Calculated properties

According to optB86b-vdW, PbBi2O4 (P2) has a formation energy of -1.25 eV/atom. At the r²SCAN+rVV10 level, Cs3(CO3)Cl (R-3c) shows a formation energy of -1.98 eV/atom. According to r²SCAN+rVV10, RaLaSiO2N2H (Pnma) has a formation energy of -2.10 eV/atom. At the r2SCAN level, Ba3PbSn4O12 (P4mm) shows a formation energy of -2.23 eV/atom. At the r²SCAN+rVV10 level, BaB4 (I4/mmm) shows a formation energy of -0.42 eV/atom. According to r2SCAN, Ga3F8 (I4/mmm) has a formation energy of -2.76 eV/atom. At the r²SCAN+rVV10 level, Zn2Ti3Se2S6 (P4332) shows a formation energy of -1.19 eV/atom. At the r2SCAN level, Rb5SnF4 (I-4) shows a formation energy of -2.31 eV/atom. At the r²SCAN+rVV10 level, MnIn22SiAs8Se24 (Cm) shows a formation energy of -0.55 eV/atom. At the HSE06 level, CaSnN2 (I41/amd) shows a formation energy of -0.32 eV/atom. According to r²SCAN+U, Fe7CrMo12O48 (R3) has a formation energy of -1.88 eV/atom. According to r2SCAN, YGaF6 (R-3) has a formation energy of -3.65 eV/atom. According to r2SCAN, K3Sr5Ge4Ta4O24 (P4/mmm) has a formation energy of -2.72 eV/atom. At the r²SCAN+rVV10 level, sodium bismuth sulfide (NaBiS2) (C2/m) shows a formation energy of -0.89 eV/atom. At the r2SCAN level, Cu3Se2S (Cmcm) shows a formation energy of -0.24 eV/atom. At the r²SCAN+rVV10 level, Hf3SiS8 (C2/m) shows a formation energy of -1.50 eV/atom. According to r²SCAN+rVV10, CsB4H (I4/mmm) has a formation energy of -0.18 eV/atom. According to r2SCAN, FeNi2B (Pnma) has a formation energy of -0.20 eV/atom. According to r2SCAN, HeBa4Sc4O10 (P4/mmm) has a formation energy of -3.19 eV/atom. At the r2SCAN level, Nb4IrB4 (Immm) shows a formation energy of -0.77 eV/atom. At the r²SCAN+rVV10 level, Sr3TeS2 (P-3m1) shows a formation energy of -2.30 eV/atom. According to r2SCAN, Ca4Ga7AlO16 (Pmn21) has a formation energy of -2.56 eV/atom. At the r²SCAN+rVV10 level, antiperovskite La3SnC shows a formation energy of -0.63 eV/atom. According to r²SCAN+U+rVV10, Cu2(SeO2)(SeO4)2 (P1) has a formation energy of -0.72 eV/atom.